Calculated properties

SCAN predicts that SnGeSi8 [Cm] (remark: doubtful: it includes the strain energy of another functional's geometry) has a mixing enthalpy with respect to C2/m GeSi<sub>4</sub> and C2/m SnSi<sub>4</sub> of 5.703 meV per atom.